First-principles data

transition-state theory on rev-vdW-DF2//r²SCAN+rVV10 (no better than guessing on published processes) run on bare Mo(110) surface versus an amorphous Si3N4 surface with 4.3 NH2 per nm² and 4.3 NH per nm², initial uptake of MoCl5 after the inhibitor 1,3-dimethylimidazol-2-ylidene (100 Pa; a full layer wherever it stays), precursor pressure at the surface 10 Pa (remark: this method missed its lab check on sticking probabilities; first steps on ideal surfaces, not a film's selectivity; one patch of a glass that a learned potential made; the limits are for a further step that takes 1 s or no time; the slab has a lower form; this approach missed its lab check on selectivity; uptake on Mo(110) may be too high; uptake on Si3N4 may be too high) finished: lower estimate of log10 of the relative uptake rate, Mo(110) vs. Si3N4, at T = 550 °C = -5.9, upper end of the range of log10(rate on Mo(110) / rate on Si3N4) for uptake at 550 °C = 1.4